Simulation summary

Formula  Symmetry  Functional  Remark  E_mix (ref. La3BiO6 and La3AsO6, both R-3) [meV/atom]
rhombohedral La6BiAsO12  R-3  HSE06 hybrid DFT  doubtful: it includes the strain energy of another functional's geometry  -17.27